Calculated properties

Compound  Symmetry  System  Functional  Nearest Cl–Ru separation [Å]  Displacement of Cl from the ideal lattice site [Å]
elemental ruthenium  P6_3/mmc  defect pair of silicon and off-center chlorine, each replacing one ruthenium atom,, 96-site supercell, 3.16 Å apart, on lattice sites 2.65 Å apart, sharing no host neighbours, Cl beside 3 Ru  r2SCAN  2.31  0.53